Simulation summary

At the TPSS level, HfPbLa2O6 (P4/mmm, tetragonal) (remark: doubtful) shows a density of states within about 0.2 eV of the Fermi level of 0.678 states/eV per atom. According to LAK, cobalt aluminide (CoAl) (R-3m, rhombohedral) has a density of states within about 0.2 eV of the Fermi level of 0.494 states/eV per atom, a mean Fermi velocity of 4.720 10⁵ m/s, a spin polarisation near the Fermi level of -43.16 % and a largest spin moment on one atom of 1.559 μB. According to GGA-PBE, CoNiSi4 (P4/mmm) (-1% biaxial strain in the (001) plane) has a density of states within about 0.2 eV of the Fermi level of 0.191 states/eV per atom. At the GGA-PBEsol level, an atomically thin sheet of VSeTe shows a density of states within about 0.2 eV of the Fermi level of 0.604 states/eV per atom, a spin polarisation near the Fermi level of -45.94 % and a largest spin moment on one atom of 0.788 μB. At the GGA-PBEsol level, cubic double perovskite OsCaBa2O6 (+0.5% biaxial strain in the (111) plane) (remark: not the ground state) shows a density of states within about 0.2 eV of the Fermi level of 0.520 states/eV per atom, a spin polarisation near the Fermi level of 63.51 %, a largest spin moment on one atom of 1.085 μB, an energy relative to the unstrained cell of 0.331 meV/atom and a mean in-plane stress, positive in tension of 0.947 GPa. According to r2SCAN+rVV10, MnPtAgSn (F-43m) has a density of states within about 0.2 eV of the Fermi level of 0.321 states/eV per atom, a mean Fermi velocity of 7.541 10⁵ m/s, a spin polarisation near the Fermi level of -9.21 % and a largest spin moment on one atom of 4.090 μB. According to r2SCAN meta-GGA, TiWAl6 (C2/m) (-1.5% uniaxial strain along [010]) has a density of states within about 0.2 eV of the Fermi level of 0.179 states/eV per atom, an energy relative to the unstrained cell of 2.123 meV/atom and a uniaxial stress, positive in tension of -2.947 GPa. According to AM05, Ag2Li (Fd-3m, cubic) (+2% biaxial strain in the (001) plane, other dimensions held) has a density of states within about 0.2 eV of the Fermi level of 0.321 states/eV per atom. According to PW91, Co6NbTa (P4/mmm, tetragonal) (+2.4% uniaxial strain along [001], other dimensions held) has a density of states within about 0.2 eV of the Fermi level of 1.113 states/eV per atom. According to r2SCAN+rVV10, Pt2Mn5Re (P4/mmm, tetragonal) has a density of states within about 0.2 eV of the Fermi level of 0.770 states/eV per atom, a spin polarisation near the Fermi level of -22.73 % and a largest spin moment on one atom of 3.777 μB. According to WC, HfW2ZrSi4 (Pmm2, orthorhombic) (at 4 GPa) has a density of states within about 0.2 eV of the Fermi level of 0.343 states/eV per atom. According to GGA-PBE, WNbO4 (I-4m2, tetragonal) (+1.6% biaxial strain in the (001) plane) has a density of states within about 0.2 eV of the Fermi level of 0.269 states/eV per atom, an energy relative to the unstrained cell of 12.64 meV/atom and a mean in-plane stress, positive in tension of 10.94 GPa.